Simulation summary

| crystal | symmetry | method | maximum local moment m_max [Bohr magnetons] | saturation magnetization [T] | energy of the lowest non-ferromagnetic order relative to the ferromagnetic state [meV per magnetic atom] |
|---|---|---|---|---|---|
| ScMoO₃ (scandium molybdenum oxide) | R3̄ | r2SCAN+U | 1.73 | 0.00 | -169 |